Simulation summary

Calculations on an N vacancy near the interface of Si3N4 on the polar faces of Al0.25Ga0.75N (5.5 Å into the amorphous Si3N4 from interface 1, the metal face, (0001), of Al0.25Ga0.75N against Si3N4, at a site bonded to 3 Si) with DFT (r2SCAN) (remark: one site in one model; shallow levels aren't counted; the defect moves or rebonds away from this site) yield a stable charge with the Fermi level at the VBM of Al0.25Ga0.75N of 1 e and a stable charge with the Fermi level at the CBM of Al0.25Ga0.75N of -1 e.